DFT results

lithium tetrafluoroaurate (LiAuF4) in I4/mcm, tetragonal by r2SCAN (remark: without LO-TO splitting) -> ω_max(Γ) 583 cm^-1
C16 RhZr2 by r2SCAN (remark: without LO-TO splitting) -> ω_max(Γ) 202 cm^-1
PbAt2 in P63mc, hexagonal by r2SCAN+rVV10 (remark: without LO-TO splitting) -> ω_max(Γ) 111 cm^-1
ordered Ga0.5Al0.5O in R-3m, rhombohedral, -1.2% uniaxial strain along [1-100] by r2SCAN (remark: without LO-TO splitting) -> ω_max(Γ) 730 cm^-1
Mg2SnGeAs4 in I-4, tetragonal by PBEsol (remark: without LO-TO splitting) -> ω_max(Γ) 291 cm^-1
IrNiGeSi in Pmn21, orthorhombic by PBEsol (remark: without LO-TO splitting) -> ω_max(Γ) 458 cm^-1
ordered InAs0.8Sb0.2 in R3m, rhombohedral, at 1.5 GPa by r2SCAN (remark: without LO-TO splitting) -> ω_max(Γ) 230 cm^-1
Hf2RuPd in Fm-3m by r2SCAN (remark: without LO-TO splitting) -> ω_max(Γ) 156 cm^-1
SrMgLa2 in Fm-3m by HSE06 (remark: without LO-TO splitting) -> ω_max(Γ) 155 cm^-1
ZrAuAl in P63/mmc, hexagonal, +3% uniaxial strain along [11-20] by r2SCAN (remark: without LO-TO splitting) -> ω_max(Γ) 318 cm^-1
inverse Heusler Mn2CoSi by r2SCAN (remark: doubtful; without LO-TO splitting) -> ω_max(Γ) 322 cm^-1
Li2InAlSeS3 in P1, triclinic, -0.8% biaxial strain in the (001) plane by HSE06 (remark: without LO-TO splitting) -> ω_max(Γ) 432 cm^-1
NbAsP in C2/m, monoclinic by PBEsol (remark: without LO-TO splitting) -> ω_max(Γ) 376 cm^-1
Hg5ZnSe2Te4 in P3m1, trigonal by PBEsol (remark: without LO-TO splitting) -> ω_max(Γ) 182 cm^-1
Sn6SiC in P3m1, trigonal, +1.5% biaxial strain in the (0001) plane by r2SCAN (remark: without LO-TO splitting) -> ω_max(Γ) 530 cm^-1
Ga5N2P3 in R3m, rhombohedral by r2SCAN (remark: without LO-TO splitting) -> ω_max(Γ) 635 cm^-1